Simulation summary

Task: estimate the PET-OMAD-S (machine-learned potential) result for ZrTaNb2 (Fm-3m).
Answer: shear modulus (Hill average) 13.05 GPa, Young's modulus (Hill average) 37.90 GPa, elastic constant C11 160.1 GPa, elastic constant C12 119.4 GPa, elastic constant C44 9.61 GPa and Poisson's ratio (Hill average) 0.453

Task: estimate the PBEsol result for Al7Ba2Sn (P-4m2).
Answer: elastic constant C33 108.3 GPa, elastic constant C44 48.80 GPa, Poisson's ratio (Hill average) 0.218, longitudinal speed of sound in a polycrystal 5.040 km/s, transverse speed of sound in a polycrystal 3.027 km/s and elastic Debye temperature 346.3 K